Calculated properties

At the r2SCAN level, slip by 1/3[-1-123] on (11-22) in Si [P63/mmc] (between atomic planes 1.23 Å apart) shows a slip vector length of 7.410 Å.
According to r2SCAN, slip by [0001] on (10-10) in BN [P63mc] (between atomic planes 1.47 Å apart) has a slip vector length of 4.208 Å.